Calculated properties

## HfGeTe (P4/nmm), cell and coordinates from the r²SCAN meta-GGA
HSE06 + Boltzmann transport with a constant mean free path results
remark: the same calculation in r2SCAN missed its lab check; so anisotropic that a polycrystal's value can lie far from the mean
normal Hall coefficient at 295 K (low field along a, negative for n-type conduction): -13.9 ×10⁻¹⁰ m³/C
normal Hall coefficient at 295 K in a weak magnetic field parallel to c (negative for n-type conduction): 0.864 ×10⁻¹⁰ m³/C
ordinary ⟨R<sub>H</sub>⟩ (295 K, B → 0, orientation average): -8.96 ×10⁻¹⁰ m³/C

## indium zinc oxide (amorphous, 2 In per 1 Zn), O atom (bonded to 3 In and 1 Zn; 3.23 Å from the defect) at interstitial H (charge -1; as H on metal; nearest metals In at 1.9 Å, In at 2.1 Å, In at 3.6 Å, In at 3.7 Å and In at 3.8 Å)
r2SCAN meta-GGA results
remark: not checked against measurements; a learned potential made the glass; usually not the lowest form at this charge; without the cell's charged background, about 0.2 eV higher per unit of positive charge; with the core hole its sign may differ
O 1s binding energy shift in the initial-state approximation, relative to the O mean in the pristine film: -0.46 eV
initial-state O 1s core-level binding energy shift relative to the same atom in the defect-free structure: 0.07 eV

## gaseous OPh, name: phenoxyl radical
ωB97M-V//ωB97X-D3(BJ) results
adiabatic ionisation energy: 8.56 eV
adiabatic electron affinity (AEA): 2.20 eV

## (101) surface of α-cristobalite SiO<sub>2</sub> with 4.9 Q³ silanols/nm², band of the Si-O stretch of OH bonded to Si (mixed with the bend of OH bonded to Si; motion of the slab's own bonds; 3 modes per cell) at the reacting site before the step O-H* + MoOCl4 → O-MoOCl3* + HCl, in-plane cell area of 1.6 nm²
rev-vdW-DF2 results
remark: not checked against measurements
integrated IR absorption intensity per cell, polarised along the surface normal: 200 km/mol

## θ-Al2O3 (C2/m), vacancy of Al, charge -2, spin 1/2, on the Al site with 4 O at a mean 1.77 Å, about Cs symmetry, nucleus: Al with 6 O at 1.80 to 2.09 Å, part of the defect, 6.34 Å from the atom with the most spin
r2SCAN on HSE06 geometries results
remark: the isotropic part lacks core polarization
a<sub>iso</sub>(²⁷Al): -0.16 MHz
²⁷Al anisotropic hyperfine constant b (A∥ = a + 2b): 0.07 MHz

## InGaZnO<sub>4</sub> quenched into the amorphous state at 270 K ps⁻¹, O atom (bonded to 1 In, 1 Ga and 1 Zn; 3.21 Å from the defect) at an O vacancy holding one H (charge -1; as H on metal; the missing O was bonded to 1 In, 1 Ga and 2 Zn; nearest metals Ga at 1.9 Å, In at 2.2 Å, Zn at 2.2 Å, Zn at 2.7 Å and Zn at 3.6 Å)
r2SCAN meta-GGA results
remark: such values missed their lab check; a learned potential made the glass; it may ionize in a larger cell; metals trap two of the electrons, and in HSE06 such forms are almost never as stable as charge +1
¹⁷O quadrupolar coupling constant C_Q: -4.01 MHz
quadrupolar asymmetry: 0.89

## oxygen interstitial (O_i) in amorphous In-Ga oxide with In:Ga = 2:1, site hosting a peroxo group at defect charge 0, one O bound to two In (2.12, 2.19 Å) and the other to three In (2.22, 2.25, 2.35 Å)
HSE06 (relaxed in HSE06) results
remark: a learned potential made the glass; not checked against measurements, and a related check on crystals missed; the RPA puts such levels lower in energy; one site in one model
(0/−2) thermodynamic transition level below the conduction band edge: 0.79 eV

## Y-doped wurtzite GaN with Y on 8.33% of cation sites, (0001) thin film under -3% biaxial strain, one quasirandom Ga<sub>44</sub>Y<sub>4</sub>N<sub>48</sub> supercell
HSE06 on r2SCAN+rVV10 geometries results
remark: this method missed its lab check
calculated electronic band gap (counting any defect levels): 3.33 eV

## Ru(0001) fully covered with fcc-site H, C atom (in CHF3, which has no bond to the surface; bonded to H and 3 F) of reacted CF3 (turned into CHF3 (with H from the slab, with no bond to the surface)), adsorbed at a surface density of 0.99 × 10¹⁴ per cm²
PBEsol ΔSCF on r2SCAN+rVV10 geometries results
remark: its lab check passed, but had no case like this; other products may be lower
C 1s core-level binding energy relative to E<sub>F</sub> (calibrated against one experimental peak): 291.63 eV

## the first transition state in the aqueous cleavage of the Si-O bond of Si(OH)3-OSi(OH)3 (a cluster model of SiO2) by acid hydrolysis with H3O⁺, no further explicit waters, etchant at 1 mol/L, associative path; at this point: Si-O forms
ωB97M-V/SMD//B3LYP-D4 results
Si-O WBO (bond to leaving group): 0.50
intrinsic atomic orbital partial charge on the central silicon atom: 1.98 e
partial charge on the leaving oxygen from intrinsic atomic orbital analysis: -0.81 e
Wiberg bond order (WBO) of the forming silicon–oxygen bond: 0.05

## β-Si<sub>3</sub>N<sub>4</sub>, complex formed by a carbon dopant on a nitrogen site and a boron dopant on a silicon site, charge +1, C1 symmetry, local vibrational mode: the 2nd highest of 3
r2SCAN meta-GGA results
remark: may lie within the host's longitudinal optical band
proportion of the vibrational mode's kinetic energy localised on the boron of the defect: 0.33
mode kinetic energy fraction on N at 1.49 Å from the defect's B: 0.09
mode kinetic energy fraction on N at 1.50 Å from the defect's B: 0.08
mode kinetic energy fraction on N at 1.48 Å from the defect's B: 0.04
angle of the mode eigenvector to the crystallographic c axis at the defect's boron atom: 9 °

## bare Mo(110) surface, reaction C5HF6O2* + H2 → Hhfac + H* at a full inhibitor layer of hexafluoroacetylacetone (enol) (bound by Hhfac → C5HO2F6* + ½ H2; 2.6 per nm²), cell footprint 1.54 nm², gas pressure set to 10 Pa
transition-state theory on r2SCAN+rVV10 results
remark: this method missed its lab check on layers' densities and losses
Arrhenius activation energy of the reaction from the adsorbed state at 250 °C: 1.26 eV
lg(A/s⁻¹) for the forward reaction of the adsorbed reactant, T = 250 °C: 12.3
log10 of the surface reaction rate constant relative to the adsorbed state, k in s⁻¹, T = 250 °C: 0.2
decadic logarithm of the reverse reaction rate constant, k in s⁻¹, at 250 °C: 4.6
E<sub>a</sub> for desorption of the gaseous product (Arrhenius, 250 °C): 3.23 eV
log10 of the attempt frequency for desorption of the volatile product in s⁻¹ at 250 °C: 21.0

## O-vacancy defect near the interface between Si<sub>4</sub>O<sub>5</sub>N<sub>2</sub> and Si(001), d = 4.8 Å from interface 2 into a-Si<sub>4</sub>O<sub>5</sub>N<sub>2</sub>, local coordination 2 × Si
HSE06 hybrid DFT results
remark: one site in one model
net magnetic moment (spin only) in charge state +1: 1 μB
minimum silicon–silicon separation across the vacancy in the +1 charge state: 4.37 Å
peak single-atom spin from Hirshfeld population analysis, on Si, in the +1 charge state: 0.61 μB

## V<sub>2</sub>N (P-31m), interstitial ruthenium (Ru<sub>i</sub>) diffusion
HSE06 on r2SCAN geometries results
remark: not checked against measurements; a hybrid on so coarse a k-mesh is unreliable in a metal
migration energy in the (001) plane: 2.12 eV

## doubly H-occupied O vacancy in amorphous indium zinc oxide (In/Zn = 5/1), site average, E<sub>F</sub> at the conduction-band edge, referenced to ½O<sub>2</sub> and ½H<sub>2</sub>
HSE06 hybrid DFT results
remark: a learned potential made the glass; not checked against measurements
formation energy at charge +2: 1.16 eV
formation energy at charge 0: 3.59 eV

## gallium zinc oxide (amorphous, 1 Ga per 5 Zn), Zn atom (bonded to 4 O at 1.93 to 2.14 Å), defect-free quenched configuration #2
r2SCAN with semicore states results
remark: such values missed their lab check; a learned potential made the glass
⁶⁷Zn quadrupolar coupling constant C_Q: -22.5 MHz